First-principles data

zircon (ZrSiO4), manganese interstitial defect (Mn(i)) | HSE06 (remark: a lower state may be missing; this method missed its lab check on levels) | zero-phonon line (ZPL) for hole capture at q = +1 4.18 eV | relaxation energy for hole capture in charge state +1 0.93 eV | mean phonon energy E_ph for capture of a hole by the +1 charge state 73 meV | lower bound on the HR factor for hole capture at charge +1 12.7 | crossing-point barrier for nonradiative multiphonon hole capture by the center in charge state +1 2.83 eV | luminescence band maximum for radiative capture of a hole by the defect with charge +1 3.25 eV